{"compound": "Fe1 P2 Pt1 Sr1", "space_group": "I-4m2, #119", "method": "HSE06", "lowest q = 0 optical phonon frequency ν_opt (minus sign if imaginary) [cm-1]": 92.77}